| crystal | system | functional | remark | result |
|---|---|---|---|---|
| amorphous InZnO_x (In/Zn = 1/5) | Zn atom (bonded to 3 O and 1 H; to 4 O without the defect; 1.67 Å from the defect) at interstitial H (charge -1; as H on metal; nearest metals Zn at 1.6 Å, Zn at 1.7 Å, Zn at 2.9 Å, Zn at 3.2 Å and Zn at 3.2 Å) | HSE06 on r2SCAN geometries | such values missed their lab check; a learned potential made the glass; usually not the lowest form at this charge; includes a lasting rearrangement of the glass | nuclear quadrupole coupling constant C_Q of ⁶⁷Zn -15.4 MHz |
| amorphous GaZnO_x (Ga/Zn = 1/5) | Zn atom (bonded to 4 O; 3.93 Å from the defect) at an O vacancy holding two H (charge 0; as two H on metals; the missing O was bonded to 4 Zn; nearest metals Zn at 1.6 Å, Zn at 2.1 Å, Zn at 2.1 Å, Zn at 2.7 Å and Zn at 3.5 Å) | LAK on r2SCAN geometries | such values missed their lab check; a learned potential made the glass; includes a lasting rearrangement of the glass | nuclear quadrupole coupling constant C_Q of ⁶⁷Zn -23.4 MHz |
| amorphous In-Zn oxide (In:Zn = 1:3) | Zn atom (bonded to 4 O; 2.91 Å from the defect) at interstitial H (charge -1; as a hydroxyl; nearest metals Zn at 2.3 Å, Zn at 2.5 Å, Zn at 2.7 Å, In at 2.7 Å and In at 2.7 Å) | r²SCAN | such values missed their lab check; a learned potential made the glass; it may ionize in a larger cell; metals trap two of the electrons, and in HSE06 such forms are almost never as stable as charge +1 | nuclear quadrupole coupling constant C_Q of ⁶⁷Zn 30.2 MHz; η_Q 0.56 |
| amorphous GaZnO_x (Ga/Zn = 1/2) | Zn atom (bonded to 3 O; to 4 O without the defect; 1.54 Å from the defect) at an O vacancy (charge 0; the missing O was bonded to 2 Ga and 2 Zn; nearest metals Ga at 1.5 Å, Zn at 1.5 Å, Ga at 1.9 Å, Zn at 2.9 Å and Ga at 3.5 Å) | r²SCAN | such values missed their lab check; a learned potential made the glass | nuclear quadrupole coupling constant C_Q of ⁶⁷Zn -11.4 MHz; η_Q 0.74 |
| amorphous InZnO_x (In/Zn = 1/2) | Zn atom (bonded to 4 O; 2.64 Å from the defect) at interstitial H (charge +1; as a hydroxyl; nearest metals Zn at 2.4 Å, Zn at 2.4 Å, Zn at 2.5 Å, Zn at 2.6 Å and In at 2.8 Å) | HSE06 on r2SCAN geometries | such values missed their lab check; a learned potential made the glass | nuclear quadrupole coupling constant C_Q of ⁶⁷Zn -6.5 MHz |
| amorphous GaZnO_x (Ga/Zn = 1/1) | Zn atom (bonded to 4 O and 1 H; to 4 O without the defect; 2.09 Å from the defect) at interstitial H (charge -1; as H on metal; nearest metals Ga at 1.6 Å, Zn at 2.1 Å, Ga at 2.9 Å, Zn at 3.0 Å and Zn at 3.3 Å) | HSE06 on r2SCAN geometries | such values missed their lab check; a learned potential made the glass; usually not the lowest form at this charge | nuclear quadrupole coupling constant C_Q of ⁶⁷Zn -22.3 MHz |
| amorphous GaZnO_x (Ga/Zn = 2/1) | Zn atom (bonded to 4 O; to 5 O without the defect; 2.46 Å from the defect) at an O vacancy holding two H (charge +2; as one H on metal and a hydroxyl; the missing O was bonded to 2 Ga and 2 Zn; nearest metals Ga at 1.7 Å, Ga at 2.3 Å, Zn at 2.4 Å, Zn at 2.5 Å and Ga at 3.5 Å) | r²SCAN | such values missed their lab check; a learned potential made the glass | nuclear quadrupole coupling constant C_Q of ⁶⁷Zn 13.1 MHz; η_Q 0.54 |
| amorphous InZnO_x (In/Zn = 5/1) | Zn atom (neighbours O at 1.99, 2.00 and 2.06 Å; H at 1.62 Å; nearest metal In at 3.13 Å; 1.62 Å from the defect) at an O vacancy holding one H (charge +1; as H on metal; the missing O was bonded to 2 In and 1 Zn; nearest metals Zn at 1.9 Å, In at 2.2 Å, In at 2.6 Å, Zn at 2.7 Å and In at 3.3 Å) | LAK on r2SCAN geometries | such values missed their lab check; a learned potential made the glass; includes a lasting rearrangement of the glass | nuclear quadrupole coupling constant C_Q of ⁶⁷Zn -13.2 MHz; η_Q 0.72 |
| amorphous In-Ga-Zn-O (In:Ga:Zn = 5:1:6) | Zn atom (bonded to 4 O at 1.90 to 2.06 Å), defect-free, quenched sample 5 | r2SCAN with semicore states | such values missed their lab check; a learned potential made the glass | nuclear quadrupole coupling constant C_Q of ⁶⁷Zn 19.6 MHz |
| amorphous InZnO_x (In/Zn = 2/1) | Zn atom (neighbours O at 1.84, 1.88 and 1.92 Å; nearest metal Zn at 2.71 Å; 2.68 Å from the defect) at an O vacancy (charge +2; the missing O was bonded to 1 In and 3 Zn; nearest metals Zn at 1.8 Å, Zn at 2.0 Å, In at 2.7 Å, Zn at 2.7 Å and In at 3.3 Å) | HSE06 on r2SCAN geometries | such values missed their lab check; a learned potential made the glass | nuclear quadrupole coupling constant C_Q of ⁶⁷Zn 53.6 MHz; η_Q 0.41 |
| amorphous InGaZnO4 (cooled at 270 K/ps) | Zn atom (bonded to 5 O; 2.52 Å from the defect) at two interstitial H from a split H2 (charge 0; as one H on metal and a hydroxyl; the metals nearest to either H are Zn at 1.7 Å, In at 2.1 Å, Zn at 2.5 Å, Zn at 2.5 Å and In at 2.7 Å) | HSE06 on r2SCAN geometries | such values missed their lab check; a learned potential made the glass | nuclear quadrupole coupling constant C_Q of ⁶⁷Zn 23.0 MHz |
| amorphous In-Ga-Zn-O (In:Ga:Zn = 2:1:3) | Zn atom (bonded to 4 O; 3.50 Å from the defect) at an O vacancy holding one H (charge -1; as H on metal; the missing O was bonded to 2 In and 1 Ga; nearest metals In at 1.9 Å, Ga at 1.9 Å, In at 2.4 Å, Zn at 2.6 Å and Zn at 3.3 Å) | r²SCAN | such values missed their lab check; a learned potential made the glass; it may ionize in a larger cell; metals trap two of the electrons, and in HSE06 such forms are almost never as stable as charge +1; the sign means little, as η is near 1 | nuclear quadrupole coupling constant C_Q of ⁶⁷Zn -22.4 MHz; η_Q 1 |